First-principles data

We ran rev-vdW-DF2 on rhombohedral Cu₂Bi₂SbNCl₂ (No. 160) (at 1.5 GPa) and found that its density of states within about 0.2 eV of the Fermi level is 0.501 states/eV per atom.

When Y2InAlN4 (P3m1) is calculated with DFT-LDA, the mean electron mass is 0.18 m_e.